According to r²SCAN+rVV10 with HSE06 band edges, a Mg interstitial in Mg2HgTe3 [Cc] (remark: further charges may be stable) has a transition level ε(2+/0) measured from the VBM of 1.51 eV and a transition level ε(2+/0) measured down from the CBM of 0.57 eV.